[HSE06 hybrid DFT] BaCN2 (R-3m): computed Eg^dir = 5.07 eV
[HSE06 hybrid DFT] KSr2Ta3O10 (Amm2): computed Eg^dir = 4.01 eV, calculated density = 6.48 g/cc, decomposition energy ΔEd (compound minus competing phases) = 16 meV per atom
[HSE06 hybrid DFT] Rb6Ca5In4Cl20 (P1): computed Eg^dir = 4.32 eV
[HSE06 hybrid DFT] PbIF (Pnma): computed Eg^dir = 3.79 eV